DFT results

Si0.5Ge0.5(100), with OH on each dimer's Si and H on its Ge, on alternate sides of the row, Ti atom (in C6H18N3Ti; bonded to 3 N, and to O of the surface) of the adsorbed product of the step O-H* + Ti(NMe2)4 → O-Ti(NMe2)3* + HNMe2, coverage 0.82 per nm² by r2SCAN on r2SCAN+rVV10 geometries (remark: one random arrangement of the alloy; the product may have lower forms; less sure, as electrons probably drifted into a level that the hole pulls down) → Ti Bader charge (core-hole state, incl. hole charge) 1.80 e, adsorbate's uptake of Bader electrons in response to core ionisation (overstates the charge transfer) 0.31
NiCl2(10-14) carrying one additional NiCl2 formula unit, reaction Ni* + NMe3(g) → Ni(NMe3)* at the added Ni atom (originally bonded to 4 Cl), 1.44 nm² surface cell by HSE06-D3(BJ)//r2SCAN+rVV10 (remark: not checked against measurements) → reaction energy of the ligand's uptake -1.90 eV
OsAl in Pm-3m, vacancy-mediated migration of Sc, starting from Sc_Os + V_Os, lowest-energy pair with Sc moved to the Al site by optB86b-vdW on r2SCAN geometries (remark: the same calculation in r2SCAN missed its lab check; an upper bound) → Q at fixed vacancy concentration 2.62 eV
bilayer of α-In2Se3-type Al2Te3 (fourfold side down) sliding from AbBcA BaAcB to AbBcA CbBaC stacking, sites labeled bottom to top, uppercase for anions and lowercase for cations by optB86b-vdW (remark: not checked against measurements) → lattice constant set equal to that of the freestanding monolayer 4.090 angstrom